Within r2SCAN, BaGaNi2 in P6_3/mmc is found to have a formation energy of -0.31 eV/atom.
Within TASK, HgO in P3221 (+2% uniaxial strain along [11-20]) is found to have a calculated Eg of 2.15 eV. Experiment gives unstrained HgO (montroydite, Pnma) a band gap of 1.9 eV.
Within PBEsol, Al6CoCu2Pt in P3m1 is found to have a formation energy of -0.50 eV/atom.
Within RPA@r2SCAN, LaB6 in Pm-3m is found to have a formation energy of -0.55 eV/atom. In experiments on LaB6 (Pm-3m), the formation enthalpy is -400.4 kJ/mol (298 K, solution calorimetry in Pt).
Hg2MgS3 in Cc was studied in HSE06, where its strong-absorption onset (α = 10 μm⁻¹) equals 2.869 eV, its reflectance at 589 nm equals 20.69 %, its real refractive index (589 nm) equals 2.614, its 589 nm extinction coefficient equals 0.351, its real refractive index (193 nm) equals 2.413 and its 193 nm extinction coefficient equals 0.842.
Pu3Sn in P4mm was studied in HSE03 (remark: doubtful: the cells may be in different spin or electronic states, so their differences needn't come from the stated change), where its D(E) averaged from about 0.4 eV below to about 0.4 eV above EF equals 0.805 states/eV per atom and its maximum site-projected spin moment equals 5.205 Bohr magnetons.
Within PBEsol, CGaRu2Y in Cmcm is found to have a formation energy of -0.40 eV/atom.
Within rVV10, C4H4I2HgN2 in C2/c (remark: doubtful) is found to have a hole effective mass (harmonic mean over directions) of 0.721 mₑ.